First-principles data

Compound  System  Theory  Force pulling the Sr atom back toward the surface at 10.14 fs [eV/Å]  Force pulling the Sr atom back toward the surface at 21.35 fs [eV/Å]  Force pulling the Sr atom back toward the surface at 33.5 fs [eV/Å]  Force pulling the Sr atom back toward the surface at 44.71 fs [eV/Å]  Force pulling the Sr atom back toward the surface at 60.47 fs [eV/Å]  Force pulling the Sr atom back toward the surface at 78.47 fs [eV/Å]
bare tetragonal SrTiO3(001), SrO-ended  recoil ejection of Sr from the surface, kick along the outward normal to the Sr atom, which has 8 Sr-O bonds to the surface and lies 0.19 Å below the highest atom, 1.21 nm² cell at 0 K, one trajectory after a recoil of 11.77 eV  r2SCAN molecular dynamics  2.20  2.93  3.48  4.02  4.26  2.46